Calculated properties

We ran transition-state theory on PBEsol on an adsorbed Cu monomer at a type-B step (triangular microfacet) on Ru(0001) (remark: the same calculation in r2SCAN+rVV10 missed its lab check on barriers) and found that its ledge-diffusion hop rate per path along the step bottom at 25 °C is 6700 s⁻¹, its ledge-diffusion hop rate per path along the step bottom at 100 °C is 340000 s⁻¹, its ledge-diffusion hop rate per path along the step bottom at 250 °C is 3e+07 s⁻¹ and its ledge-diffusion hop rate per path along the step bottom at 400 °C is 3.6e+08 s⁻¹. When a single Mo adatom at a close-packed step, with Ti in every second site of its edge, of Mo(110) is calculated with transition-state theory on RPBE with PBEsol's prefactor (remark: the same calculation in r2SCAN+rVV10 missed its lab check on barriers; the adatom is metastable, as it's lower once it enters or rearranges the surface; the added element's arrangement is assumed), the ledge-diffusion hop rate per path along the step bottom at 25 °C is 3.4 s⁻¹, the ledge-diffusion hop rate per path along the step bottom at 100 °C is 820 s⁻¹, the ledge-diffusion hop rate per path along the step bottom at 250 °C is 430000 s⁻¹ and the ledge-diffusion hop rate per path along the step bottom at 400 °C is 1.4e+07 s⁻¹. When an Cu self-adatom at a close-packed step on Cu(100), Mn impurities filling alternate edge positions is calculated with transition-state theory on RPBE with PBEsol's prefactor (remark: the same calculation in r2SCAN+rVV10 missed its lab check on barriers; the added element's arrangement is assumed), the ledge-diffusion hop rate per path along the step bottom at 25 °C is 1.5e+07 s⁻¹, the ledge-diffusion hop rate per path along the step bottom at 100 °C is 1.9e+08 s⁻¹, the ledge-diffusion hop rate per path along the step bottom at 250 °C is 3.2e+09 s⁻¹ and the ledge-diffusion hop rate per path along the step bottom at 400 °C is 1.5e+10 s⁻¹. When an isolated Rh adatom at an Ge-alloyed A-type step edge on Rh(111) (Ge in alternate edge sites) is calculated with transition-state theory on PBEsol (remark: the same calculation in r2SCAN+rVV10 missed its lab check on barriers; the adatom is metastable, as it's lower once it enters or rearranges the surface; the added element's arrangement is assumed), the ledge-diffusion hop rate per path along the step bottom at 25 °C is 0.73 s⁻¹, the ledge-diffusion hop rate per path along the step bottom at 100 °C is 260 s⁻¹, the ledge-diffusion hop rate per path along the step bottom at 250 °C is 220000 s⁻¹ and the ledge-diffusion hop rate per path along the step bottom at 400 °C is 9.1e+06 s⁻¹. When an isolated Ir adatom at an Mn-alloyed A-type step edge on Ir(111) (Mn in alternate edge sites) is calculated with transition-state theory on PBEsol (remark: the same calculation in r2SCAN+rVV10 missed its lab check on barriers; the adatom is metastable, as it's lower once it enters or rearranges the surface; the added element's arrangement is assumed), the ledge-diffusion hop rate per path along the step bottom at 25 °C is 1.6e-12 s⁻¹, the ledge-diffusion hop rate per path along the step bottom at 100 °C is 1.4e-07 s⁻¹, the ledge-diffusion hop rate per path along the step bottom at 250 °C is 0.054 s⁻¹ and the ledge-diffusion hop rate per path along the step bottom at 400 °C is 69 s⁻¹. When an isolated nickel adatom at an A step on Ni(111) is calculated with transition-state theory on r²SCAN+rVV10 with RPBE's prefactor (remark: this method missed its lab check on barriers), the ledge-diffusion hop rate per path along the step bottom at 25 °C is 20000 s⁻¹, the ledge-diffusion hop rate per path along the step bottom at 100 °C is 960000 s⁻¹, the ledge-diffusion hop rate per path along the step bottom at 250 °C is 7.8e+07 s⁻¹ and the ledge-diffusion hop rate per path along the step bottom at 400 °C is 9e+08 s⁻¹. We ran transition-state theory on PBEsol on a stepped Ta(110) surface with a single Rh adatom at a close-packed step (remark: the same calculation in r2SCAN+rVV10 missed its lab check on barriers) and found that its ledge-diffusion hop rate per path along the step bottom at 25 °C is 410 s⁻¹, its ledge-diffusion hop rate per path along the step bottom at 100 °C is 37000 s⁻¹, its ledge-diffusion hop rate per path along the step bottom at 250 °C is 6.2e+06 s⁻¹ and its ledge-diffusion hop rate per path along the step bottom at 400 °C is 1.1e+08 s⁻¹. We ran transition-state theory on r²SCAN+rVV10 on a single Ir adatom at a close-packed step of W(110) (remark: this method missed its lab check on barriers; the slab's magnetism may be an artefact) and found that its ledge-diffusion hop rate per path along the step bottom at 25 °C is 0.50 s⁻¹, its ledge-diffusion hop rate per path along the step bottom at 100 °C is 170 s⁻¹, its ledge-diffusion hop rate per path along the step bottom at 250 °C is 140000 s⁻¹ and its ledge-diffusion hop rate per path along the step bottom at 400 °C is 5.4e+06 s⁻¹. When a single Ag adatom at a close-packed step of Ag(100) is calculated with transition-state theory on RPBE with r²SCAN+rVV10's prefactor (remark: the same calculation in r2SCAN+rVV10 missed its lab check on barriers), the ledge-diffusion hop rate per path along the step bottom at 25 °C is 4.9e+08 s⁻¹, the ledge-diffusion hop rate per path along the step bottom at 100 °C is 2.7e+09 s⁻¹, the ledge-diffusion hop rate per path along the step bottom at 250 °C is 1.9e+10 s⁻¹ and the ledge-diffusion hop rate per path along the step bottom at 400 °C is 5.8e+10 s⁻¹. When a single Cu adatom at a close-packed step of Al(100) is calculated with transition-state theory on RPBE with r²SCAN+rVV10's prefactor (remark: the same calculation in r2SCAN+rVV10 missed its lab check on barriers), the ledge-diffusion hop rate per path along the step bottom at 25 °C is 3600 s⁻¹, the ledge-diffusion hop rate per path along the step bottom at 100 °C is 250000 s⁻¹, the ledge-diffusion hop rate per path along the step bottom at 250 °C is 3.1e+07 s⁻¹ and the ledge-diffusion hop rate per path along the step bottom at 400 °C is 4.5e+08 s⁻¹. When a single Mo adatom at a close-packed step of fcc Co(100) is calculated with transition-state theory on r²SCAN+rVV10 with RPBE's prefactor (remark: this method missed its lab check on barriers; the adatom is metastable, as it's lower once it enters or rearranges the surface), the ledge-diffusion hop rate per path along the step bottom at 25 °C is 7.5e+06 s⁻¹, the ledge-diffusion hop rate per path along the step bottom at 100 °C is 9.9e+07 s⁻¹, the ledge-diffusion hop rate per path along the step bottom at 250 °C is 1.9e+09 s⁻¹ and the ledge-diffusion hop rate per path along the step bottom at 400 °C is 9.6e+09 s⁻¹. When the Al monomer at an A step (square microfacet) on Pt(111) is calculated with transition-state theory on RPBE with PBEsol's prefactor (remark: the same calculation in r2SCAN+rVV10 missed its lab check on barriers), the ledge-diffusion hop rate per path along the step bottom at 25 °C is 1.3 s⁻¹, the ledge-diffusion hop rate per path along the step bottom at 100 °C is 480 s⁻¹, the ledge-diffusion hop rate per path along the step bottom at 250 °C is 400000 s⁻¹ and the ledge-diffusion hop rate per path along the step bottom at 400 °C is 1.7e+07 s⁻¹.